{"compound": "α-W (110) surface", "system": "20.1 Å thick", "method": "DFT (PBEsol)", "WF [eV]": 4.87, "measured": "work function 5.3 eV (bcc, single crystal, (110) face, thermionic emission)"}
{"compound": "Al6 Cu1 Ru2 (100) surface", "space_group": "C2/m", "system": "12.5 Å thick", "method": "WC", "WF [eV]": 3.76}